Simulation summary

AlCTa2 (space group No. 194), Ca incorporated on the Al sublattice by optB86b-vdW on r2SCAN geometries (remark: not checked against measurements) → defect formation energy of dissolved Ca, chemical potentials fixed by bulk Ca and bulk Al 2.48 eV
NH2 on a GaAs(110) slab terminated by one OH per top Ga atom and one H per top As atom, coverage 0.74 per nm², intact by RPBE-D3//r2SCAN+rVV10 (remark: not checked against measurements; the surface is metastable, as it has a lower form; at best metastable, as a reacted form is lower in r2SCAN+rVV10; a bond of the surface opens) → E_ads (negative for stable adsorption) -0.91 eV
Hf0.5Zr0.5O2 in the polar orthorhombic Pca2_1 structure with La replacing 12.5% and Ti replacing 6.25% of the cations, charge-balanced by vacancies on 3.12% of the O sites, stress-free, one quasi-random Hf13Zr13La4Ti2O62 cell, single domain, axis 1 the long one and 3 along the polarization as counted from fluorite by HSE06 (remark: not checked against measurements; functionals disagree widely) → d33 piezoelectric coefficient -0.6 pm/V, effective d33,f of a film clamped by its substrate, along c -1.41 pm/V
gaseous Ti(SiF2I)I3 by ωB97X-D3(BJ) → dipole moment μ 2.72 D
surface dissociation step AlHCl* + * → AlCl* + H* on Al/Ru-terminated RuAl(110) by harmonic transition-state theory on optB88-vdW//rev-vdW-DF2 (remark: the same calculation in rev-vdW-DF2 missed its lab check on barriers) → log10 of the forward rate constant in s⁻¹ at 200 °C 12.1, log10 of the forward rate constant in s⁻¹ at 300 °C 12.3, log10 of the forward rate constant in s⁻¹ at 400 °C 12.5
hydrogen-terminated silicon (110) surface (one H per topmost atom) after uptake of 2.4 HF per square nanometer, recoil ejection of SiF3 from the surface, kick along the outward normal to the group SiF3 as a whole, which has 1 Si-Si bond to the surface and whose Si lies 0.95 Å below the highest atom, 1.25 nm² cell at 0 K by HSE06 on r2SCAN geometries (remark: the same calculation in r2SCAN missed its lab check on differences between elements' cohesive energies) → frozen-geometry removal energy E_rem of neutral SiF3 3.08 eV
reaction of Si(NH2)2(OH)-N(SiH3)2 (cluster model of silicon nitride) with HO2⁻ in water that cleaves the Si-N bond of the cluster while leaving the O-O bond of HO2⁻ intact, 3 further explicit waters, etchant at 1 mol/L, associative path by r2SCAN-D4/SMD//B3LYP-D4 (remark: this method missed its lab check; in ωB97M-V/SMD it lies below a neighboring minimum, so is no barrier from that side) → Gibbs free energy of the second transition state (H transfer) relative to the separated reactants at 25 °C 31.7 kJ mol⁻¹
bare θ-TaN(0001), ending in Ta, surface Ta atom (bonded to H and 3 N; level with the adsorbate-free surface's top heavy atom; one of 2 alike) beside reacted SiMe3(NMe2) (split into C4H12NSi (on Ta), CH2 (on Ta) and H (on Ta)), coverage 1.12 per nm² by r2SCAN ΔSCF on r2SCAN+rVV10 geometries (remark: its lab check passed, but had no case like this; the surface is metastable, as it has a lower form; other products may be lower) → Ta 4f7/2 CLS relative to the substrate component -0.89 eV, initial-state component of the Ta 4f7/2 binding energy shift with respect to the substrate line -0.44 eV, final-state contribution to the Ta 4f7/2 core-level shift relative to the substrate peak -0.45 eV
bare Cu(111) slab, O atom (in C4H10AlO; bonded to C and Al, and to Cu of the surface) of the adsorbed product of the step AlMe2(OiPr) → AlMe(OiPr)* + Me*, coverage 1.14 per nm² by RPBE ΔSCF on r2SCAN+rVV10 geometries (remark: not checked against measurements; the product may have lower forms) → core-level O 1s binding-energy shift (relative to O bonded to C and Al in gaseous AlMe2(OiPr), after adding the adsorbate-free surface's work function) -1.04 eV
4H-CSi, pair made of Mg incorporated on the Si sublattice and B incorporated on the C sublattice, in its lowest form at each charge by HSE06 (remark: its two charges lie on unlike sites or axes; not checked against measurements) → double acceptor level (−/2−) above Ev 1.96 eV, pressure coefficient of the energy separation from the VBM up to the (-1/-2) level 6 meV/GPa, pressure coefficient of EC − ε(-1/-2) -4 meV/GPa
Al3V (space group No. 139), D022 structure, in tension along [110], other stresses relaxed by r²SCAN → minimum eigenvalue of the acoustic tensor at 15% tensile strain 32.4 GPa
bare In0.5Ga0.5As(110), S atom (bonded to 2 H, and to Ga of the surface) of intact adsorbed H2S, coverage 0.69 per nm² by r2SCAN ΔSCF on r2SCAN+rVV10 geometries (remark: its lab check passed, but had no case like this; the alloy is an ordered stand-in) → S 2p3/2 core-level binding energy (CLBE, from the surface's pre-adsorption vacuum level, aligned to one measured peak) 168.39 eV
reaction Zr(cyclo[C(CH2)CHCHCHCH])(MeCp)* → Zr(MeCp)* + cyclo[C(CH2)CHCHCHCH]* on Si-terminated ZrSi2(021) (axes c < a < b) by optB88-vdW//rev-vdW-DF2 (remark: this method puts whole depositions too far uphill) → reaction energy relative to isolated adsorbed species, without coadsorbate interactions -0.37 eV
m-HfO2, pair made of N incorporated on the O sublattice and Ca incorporated on the Hf sublattice, charge +1, spin 1, on the O site with 3 Hf at a mean 2.08 Å, about C1 symmetry, nucleus: N with 1 O at 1.26 Å, 2 Hf at 2.30 to 2.93 Å and 1 Ca at 2.37 Å, part of the defect and with the most spin by HSE06 → nitrogen-14 hyperfine interaction tensor eigenvalue closest to zero -13.4 MHz, intermediate-magnitude principal value of the ¹⁴N hyperfine tensor 39.4 MHz, A(¹⁴N) principal value (largest in magnitude) 48.6 MHz, core-polarization contribution to the ¹⁴N isotropic hyperfine coupling constant -36.6 MHz
amorphous oxide of Ga and Zn in the atomic ratio 5:1, O atom (bonded to 1 Ga and 3 Zn; 3.07 Å from the defect) at interstitial H (charge -1; as H on metal; nearest metals Zn at 1.6 Å, Ga at 1.7 Å, Ga at 3.0 Å, Ga at 3.1 Å and Ga at 3.6 Å) by r²SCAN (remark: not checked against measurements; a learned potential made the glass; usually not the lowest form at this charge; without the cell's charged background, about 0.2 eV higher per unit of positive charge; with the core hole its sign may differ) → ΔEB(O 1s, initial state) with respect to the pristine-film O average -0.40 eV, defect-induced initial-state shift in the O 1s binding energy of the same atom -0.07 eV
bare molybdenum (110) substrate, band of the torsion of CH3 bonded to three Mo (one mode per cell) at the reacting site after the step Pt(MeCp)Me3 → Pt(MeCp)Me2* + Me*, 1.1 nm² cell by r2SCAN+rVV10 (remark: such values missed their lab check in r2SCAN+rVV10; other bonds also changed, which the equation doesn't show; the product may have lower forms) → harmonic normal-mode frequency 405 1/cm, harmonic vibrational frequency upon H-to-D isotopic substitution 291 1/cm
orthorhombic S3Sb2, Ta incorporated on the Sb sublattice, on the 4c site with 5 S neighbours at a mean 2.70 Å by r2SCAN+rVV10 with HSE06 band edges (remark: a lower state may be missing) → zero-phonon line for hole capture in charge state +1 1.37 eV, relaxation energy for hole capture in charge state +1 0.31 eV, mean phonon energy Eph for capture of a hole by the +1 charge state 23 meV, Huang–Rhys factor (lower bound) for hole capture in the +1 charge state 13.6, classical activation energy for non-radiative capture of a hole by the defect with charge +1 0.91 eV, FWHM at 300 K of the luminescence from hole capture by a centre of charge +1 0.31 eV
gas-phase ligand exchange Rh(C2H4)2(acac) + SiH2Cl2 → Rh(C2H4)2Cl + SiH2ClOC(CH3)(CHC(CH3)(O)), acac: acetylacetonate by r2SCAN-D4//ωB97X-D3(BJ) (remark: not checked against measurements) → ΔH_rxn at 298 K 76.2 kJ mol⁻¹
homogeneous gas reaction SiCl(CH3)3 + GeH2 → CH3GeH2SiCl(CH3)CH3 (bond insertion) by ωB97X-D3(BJ) → entropy of the singlet transition state relative to the separated reactants at 298 K and 1 bar -162.7 J/(mol K), ΔE_ZPE (singlet TS minus separated reactants) 11.8 kJ mol⁻¹
amorphous In-Ga-Zn-O (In:Ga:Zn = 2:3:1), O atom (of a hydroxyl; neighbours In at 2.23 Å (which has 6 O), In at 2.26 Å (5 O), In at 2.40 Å (6 O); H at 0.984 Å; 0.98 Å from the defect) at interstitial H (charge +1; as a hydroxyl; nearest metals Ga at 2.5 Å, In at 2.6 Å, In at 2.6 Å, In at 2.8 Å and Zn at 3.2 Å), 1 eV broadening, energy scale calibrated to ZnO's measured peak by LAK with a full core hole on r2SCAN geometries (remark: such values missed their lab check; a learned potential made the glass; includes a lasting rearrangement of the glass) → O K-edge absorption onset at a cross section of 0.25 Mb 533.54 eV, center of gravity of the O K-edge absorption from 528 to 548 eV 538.96 eV, position of the 1st of 3 absorption peaks at the O K edge 535.0 eV, energy of the 2nd of 3 maxima in the oxygen K-edge X-ray absorption spectrum 536.6 eV, O K-edge absorption peak energy (3rd of 3 peaks) 538.4 eV
reaction Rh(C2H4)2(Cp)* → Rh(cyclo[CCHCHCHCH])(C2H4)2* + H* on Rh(211) precovered with 7.9 O per nm², 1.78 nm² cell by harmonic transition-state theory on r2SCAN+rVV10//rev-vdW-DF2 (remark: the same calculation in rev-vdW-DF2 missed its lab check on clean surfaces' barriers; the barrier may be too high, as the path starts above the reactants' lowest state; the slab's lower magnetic state isn't used; may be too fast, as any rise to the separated fragments isn't counted) → decadic logarithm of the reactive sticking coefficient at 300 °C in the absence of blocking by the layer -0.5
Ru (space group No. 225), in shear on (001) along [100], other stresses relaxed by r²SCAN → G (small strain) 256 GPa
GaAlSb2 (space group P-4m2), Ag on Ga's site, an ordered alloy by r2SCAN+rVV10 with HSE06 band edges (remark: spin-orbit coupling matters here, and is left out; less sure for a partly filled d or f shell; may be too deep; only probably shallow) → acceptor level (0/−) above Ev 0.13 eV, acceptor level (0/−) below Ec 0.96 eV
bare iridium (111) substrate, band of the antisymmetric Mo-Cl stretch of Cl bonded to Ir and Mo (one mode per cell) at the reacting site after the step MoOCl4 → MoOCl3* + Cl*, 1.0 nm² cell by PBEsol (remark: such values missed their lab check in r2SCAN+rVV10; the product may have lower forms) → harmonic normal-mode frequency 315 1/cm